First-principles data

formula & symmetry & case & functional & remark & substitution energy E$_{sub}$ [eV] \\
\hline
ordered W$_{0.5}$Mo$_{0.5}$Te$_2$ & - & point defect Nb$_\text{W}$ in a sheet, substituted fraction x = 1/6 & PET-OMat-S (machine-learned potential) & - & -1.26 \\
AuCu$_6$Sn$_5$ intermetallic & P-6m2, hexagonal & point defect Pd$_\text{Cu}$ (site 1 of 3), substituted fraction x = 1/18 & HSE06 & doubtful & -1.33 \\
MnGaGe & P4/nmm & Sc substituting for Mn, 1 in 8 & PBEsol & - & -0.29 \\
Y2ZrPd9 & P4/mmm & In substituting for Pd (site 4 of 4), 1 in 18 & r²SCAN+D3(BJ)-ATM+SOC & doubtful: it includes the strain energy of another functional's geometry & 0.43 \\
CuAl2-type Ta$_2$Ni & I4/mcm, tetragonal & point defect In$_\text{Ni}$, substituted fraction x = 1/8 & SevenNet-l3i5 (machine-learned potential) & - & 2.42 \\
CaCuW$_2$O$_8$ (calcium copper tungsten oxide) & P-1, triclinic & point defect F$_\text{O}$ (site 4 of 4), substituted fraction x = 1/32 & r2SCAN & - & -1.27 \\
spinel Mg$_2$GeO$_4$ & - & point defect Pb$_\text{Mg}$, substituted fraction x = 1/16 & optB88-vdW & doubtful: it includes the strain energy of another functional's geometry & 6.47 \\
Ba$_3$ScPb$_2$O$_9$ (barium scandium lead oxide) & P-3m1, trigonal & point defect Sb$_\text{Pb}$, substituted fraction x = 1/4 & HSE06 & doubtful: a missing or small moment may come from starting with too little spin, or none & -5.18 \\